crystal  symmetry  method  remark  formation energy [eV per atom]
MgGa2PbN4  Pmm2  PBEsol  -  -0.2
Ti2Pd3  C2/m  SevenNet-l3i5 (machine-learned potential)  -  -0.6
ordered GaP0.125As0.375Sb0.5  R3m  PBEsol  -  -0.2
ordered KAuSe0.25S0.75  Pm  PBEsol  -  -0.7
Zn5S3Te2  C2  PBEsol  -  -0.6
ordered Mg0.2Cd0.8S0.6Te0.4  R3m  r2SCAN  -  -0.8
Hf2ZrS2TeSe3  Cm  HSE06+D3(BJ)  doubtful: it includes the strain energy of another functional's geometry  -1.5
In3Al3P5Bi  P3m1  LDA  -  -0.3
CrVCoSi  F-43m  WC  doubtful: it includes the strain energy of another functional's geometry  -0.4
Sr2Ca4TeSe2S3  C2  PET-MAD-S 1.6 (machine-learned potential)  -  -2.3
Mg2Mn5STe6  R3m  PBEsol  not the ground state  -0.2
K3Ta2PO9  P-3m1  BLYP  doubtful: it includes the strain energy of another functional's geometry  -2.4
W3SnSe4Te4  Pmm2  HSE06  doubtful: it includes the strain energy of another functional's geometry  -0.1
Al4BP5  R3m  revTPSS  doubtful: it includes the strain energy of another functional's geometry  -0.4
LaHfAu2Ga2  P-6m2  rSCAN  doubtful: it includes the strain energy of another functional's geometry  -0.7
MgZn5TeSSe4  Cm  PBEsol  -  -0.7
Na2ZnSiS2Se2  Fmm2  HSE06  -  -0.9
MgScPtAg  F-43m  r2SCAN-L  -  -0.7
ScSbTi4O11  Cm  PBEsol  -  -2.9
ScNbV2P2  I4mm  PET-OMAD-S (machine-learned potential)  -  -1.1
NaGeAs  P3m1  RPA@r2SCAN  -  -0.3
Hf3ScTi4As4  I4mm  MACE-MPA-0 (machine-learned potential)  -  -0.9
In2PSb  R3m  LDA  -  -0.1
Hf2VMo2  R-3m  HSE06  -  0.1